Simulation summary

At the r2SCAN level, Ba2 Ge3 Mg6 in P-62m, #189 shows a ρ of 3.66 g/cm3, a decomposition energy ΔE_d (compound minus competing phases) of 49 meV/atom, an E_coh of 2.76 eV/atom and an electronic DOS g(E_F) of 0.37 per eV per atom. According to r2SCAN+rVV10, As2 Mg1 O6 in P-31m, #162 has a computed bandgap of 4.07 eV. According to DD-r2SCANH with spin-orbit coupling, CaPb2O3 in Pnma has a minimum direct energy gap less the fundamental gap with the dielectric-dependent hybrid DD-r²SCANH of 0.40 eV. At the r2SCAN+rVV10 level, the Cs2 F4 Hg1 (001) surface in I4/mmm, #139 shows an ionisation energy of 5.15 eV. According to r2SCAN, Al2 Ge1 Si3 W3 in C2, #5 has a bulk modulus B of 209 GPa. At the RPBE level, the (01-12) surface of Ti5Si2C3 in R-3m shows a DFT-RPBE adsorption energy E_ads of O of -1.52 eV. According to r2SCAN, the Al1 Mg1 Pt2 (221) surface in Fm-3m, #225 has a surface energy per unit area of 1.34 J m-2. At the r2SCAN+rVV10, with faces that a learned potential relaxed and DFT didn't level, Sr2GeSe4 in Ama2 shows an E_f (5 nm NP, from slabs relaxed by MLIP, not DFT) of -1.389 eV/atom.